Calculated properties

formula & symmetry & system & method & remark & result \\
\hline
UBi₂O₆(112̄0) surface & P3̄m1, no. 164 & slab thickness = 5.8 Å & r2SCAN+D4 & - & electron affinity 4.07 eV \\
Ba₂LaFeO₆ & Fm3̄m, no. 225 & K(Ba) center, 1 of 8 replaced & mBEEF & not the ground state & net spin moment of the cell 13 μB; largest spin moment on one atom 2.501 μB \\
MgY₃Cu₈ & Cm, no. 8 & V(Y) (q = 0) center (next to 12 Cu, 1 Mg and 3 Y), supercell size: 36 atoms & vdW-DF2 & - & density of states within about 0.4 eV of the Fermi level 0.628 states/eV per atom \\
C₁₆N₈H₄₈BrCl₃ & P1, no. 1 & - & r²SCAN & - & shear modulus (Hill average) 5.86 GPa; Young's modulus (Hill average) 15.14 GPa; energy of mixing from C4N2H12Br and C4N2H12Cl in the P21/c structure 0.227 meV/atom; Poisson's ratio (Hill average) 0.292; longitudinal speed of sound in a polycrystal 3.846 km/s; transverse speed of sound in a polycrystal 2.086 km/s \\
ordered In₀.₅Ga₀.₅P₀.₅Sb₀.₅ & P4̄m2, no. 115 & As(Sb) center (next to 4 Ga), 1 of 8 replaced & r²SCAN & - & substitution energy -0.46 eV \\
MgY₂ & P4/mmm, no. 123 & Zr(Y) center (13-fold site), 1 of 16 replaced & GGA-PBEsol & - & substitution energy 0.52 eV \\
InGa₅P₆ & Pmm2, no. 25 & V(P) (q = 0) center (site 1 of 4), 24-atom supercell, referenced to the pure elements & r2SCAN+D3(BJ) & - & formation energy 3.97 eV \\
MgCd₂Se₃ & Cm, no. 8 & Cdᵢ (q = 0) center, 24-atom supercell, referenced to the pure elements & GGA-PBEsol & doubtful: it relaxed to a cell whose proportions differ from the given one's by over 8% & formation energy 2.35 eV \\
GdFeO3-type BiRhO₃(0 0 1) surface & - & slab thickness = 5.3 Å & HSE06 & - & calculated smallest direct gap 1.776 eV \\
CuBSe₂(0 1 0) surface & Pna2₁, no. 33 & slab thickness = 7.3 Å & GGA-PBEsol & - & electron affinity 3.67 eV \\
Sc₂CrH₆ & Fm3̄m, no. 225 & Mn(Cr) center, 1 of 4 replaced & r²SCAN & doubtful: the moment doesn't fit the electron count, so bands are partly filled on this k-mesh & net spin moment of the cell 0.556 μB; largest spin moment on one atom 0.055 μB \\
MgPt₇ & Fm3̄m, no. 225 & Ag(Pt) center (next to 12 Pt), 1 of 28 replaced & MACE-MPA-0 (machine-learned potential) & - & substitution energy 0.60 eV \\
MgAu2Al & I4/mmm & - & LAK & doubtful: it includes the strain energy of another functional's geometry & energy of mixing from Mg3Al and Au3Al in the I4/mmm structure -353.5 meV/atom \\
WCrB & Immm, no. 71 & V(W) (q = 0) center, supercell size: 30 atoms & r²SCAN & - & density of states within about 0.4 eV of the Fermi level 0.500 states/eV per atom \\
Pt₃Ni & Pmmm, no. 47 & Cu(Ni) center, 1 of 8 replaced & r²SCAN & - & density of states within about 0.4 eV of the Fermi level 1.161 states/eV per atom; spin polarisation near the Fermi level -28.99 %; net spin moment of the cell 15.02 μB; largest spin moment on one atom 0.984 μB \\
dinickel silicide & - & (100) film, ca. 8 Å thick & r²SCAN & - & work function 4.83 eV \\
Zn4Te3S & P-43m & - & r2SCAN+rVV10 & - & calculated band gap 1.51 eV \\
LiZrPdAl & F4̄3m, no. 216 & Be(Li) center, 1 of 8 replaced & optB88-vdW & doubtful: it includes the strain energy of another functional's geometry & substitution energy 0.75 eV \\
Cu2Sb2S5 & C2/m & sheet, 2 layers & optB88-vdW & - & work function 6.02 eV \\
ScCuO₂ & - & (11-20) film, ≈10 Å thick, Sc → In substitution at the outermost Sc sites & optPBE-vdW & - & electron affinity 3.80 eV \\
Sc₂ZrCo₃(1 0 1) surface & P4/mmm, no. 123 & slab thickness = 11.8 Å & r²SCAN & - & work function 3.54 eV \\
YLF(1 0 1) surface & I4₁/a, no. 88 & slab thickness = 9.3 Å & r2SCAN+rVV10 & doubtful: the cell's symmetry or starting geometry may have kept it from a lower structure & ionization potential 8.46 eV \\
Sc₃HfC₂Sb₂(112̄0) surface & P3m1, no. 156 & slab thickness = 5.1 Å & r²SCAN & - & density of states within about 0.2 eV of the Fermi level 0.429 states/eV per atom \\
zinc germanium nitride & I4̄2d, no. 122 & V(N) (q = 0) center, supercell size: 32 atoms & GGA-PBEsol & - & mean outward shift of the defect site's first shell of neighbours -0.033 Å; largest shift of a host atom 0.122 Å \\